{"formula": "magnesium manganese telluride Mg3MnTe4", "sg": "P-4m2", "case": "(100) surface plane", "xc": "r2SCAN+rVV10", "surface energy γ [J m-2]": 0.48}
{"formula": "iridium zinc silicide Ir2ZnSi", "sg": "P4/mmm", "case": "(001) surface plane", "xc": "r²SCAN", "surface energy γ [J m-2]": 1.70}